Computed values

compound & system & theory & remark & distance from Ru to its nearest atom [Å] \\
\hline
an extra Ru atom in silicon-rich hydrogenated amorphous silicon nitride (SiN:H) with 13% H & charge +4, mean over cells' lowest sites & DFT-r2SCAN & this method missed its lab check; the glass is a bond-switching model & 1.65 \\
extra Ru atom in organosilicate glass (SiCOH) with CH2 as a quarter of its bridges & charge state +1, ground-state site in each structural model, averaged over models & DFT-r2SCAN & this method missed its lab check; the glass is a bond-switching model & 2.31 \\